Calculated properties

TiAlPt10P2 (I4/mmm, #139) was studied in mBEEF, where its formation energy from the elements equals -0.7 eV/atom.

Ag6Al (C2/m, #12) was studied in vdW-DF2 (remark: doubtful: it includes the strain energy of another functional's geometry), where its formation energy from the elements equals 0.1 eV/atom.

Within GGA-PBEsol, Zr3TiV6Ir2 (R3m) is found to have a formation energy from the elements of -0.4 eV/atom.

Within PET-OMAD-S (machine-learned potential), HfTi3Ga2 (Pmc2_1, #26) is found to have a formation energy from the elements of -0.4 eV/atom.

Within HSE, PtAg2Cu3 (R3m, #160) (remark: doubtful: it includes the strain energy of another functional's geometry) is found to have a formation energy from the elements of 0.0 eV/atom.

Within rVV10, MnV2S6 (C2/m, #12) is found to have a formation energy from the elements of -0.9 eV/atom.

Within SevenNet-0 (machine-learned potential), Pd3Pt3NiSn (Amm2, #38) is found to have a formation energy from the elements of -0.2 eV/atom.

Bi3Sb5P6Se2 (Cm) was studied in HSE (remark: doubtful: it relaxed to a cell whose proportions differ from the given one's by over 8%), where its formation energy from the elements equals 0.1 eV/atom.

TaWS3Se (Pm, #6) was studied in vdW-DF2, where its formation energy from the elements equals -0.9 eV/atom.

TiNb (P4/mmm) was studied in HSE (remark: doubtful: it includes the strain energy of another functional's geometry), where its formation energy from the elements equals 0.1 eV/atom.

MgSbSe2Br (C2/m, #12) was studied in DFT-LDA (remark: doubtful: it includes the strain energy of another functional's geometry), where its formation energy from the elements equals -0.9 eV/atom.

LiScAuAl (F-43m) was studied in DFT-LDA (remark: doubtful: it includes the strain energy of another functional's geometry), where its formation energy from the elements equals -0.7 eV/atom.

Within AM05, W6Mo (Fmmm) (remark: doubtful: it includes the strain energy of another functional's geometry) is found to have a formation energy from the elements of 0.0 eV/atom.

TaMo3 (P4/nmm, #129) was studied in GGA-PBEsol, where its formation energy from the elements equals -0.1 eV/atom.

Ta2CrMo2Fe (C2/m) was studied in r²SCAN (remark: doubtful), where its formation energy from the elements equals 0.1 eV/atom.

Within HSE, MoW3Rh8 (Cm, #8) (remark: doubtful: it includes the strain energy of another functional's geometry) is found to have a formation energy from the elements of -0.3 eV/atom.

SrRh2Ga2 (I4/mmm, #139) was studied in SOGGA (remark: doubtful: it includes the strain energy of another functional's geometry), where its formation energy from the elements equals -0.6 eV/atom.

Hg2NCl (P63/mmc) was studied in HSE, where its formation energy from the elements equals 0.1 eV/atom.

Within r2SCAN+D3(BJ)-ATM+SOC, Hf2TaSe3Te3 (Cm, #8) (remark: doubtful: it includes the strain energy of another functional's geometry) is found to have a formation energy from the elements of -1.0 eV/atom.

BaIrO4 (C2/c, #15) was studied in MACE-MPA-0 (machine-learned potential) (remark: doubtful: it relaxed to a cell whose proportions differ from the given one's by over 8%), where its formation energy from the elements equals -1.6 eV/atom.

Within DFT-LDA, Sb2SSe2 (R-3m, #166) is found to have a formation energy from the elements of -0.3 eV/atom.

Within MS0, Cd3HgS4 (Pm, #6) (remark: doubtful: it includes the strain energy of another functional's geometry) is found to have a formation energy from the elements of -0.5 eV/atom.

Within HSE, Mo2SeTe3 (Cm, #8) (remark: doubtful: it includes the strain energy of another functional's geometry) is found to have a formation energy from the elements of -0.4 eV/atom.

Within DFT-LDA, Fe6Co5Ni (P-3m1, #164) (remark: doubtful: it includes the strain energy of another functional's geometry) is found to have a formation energy from the elements of 0.0 eV/atom.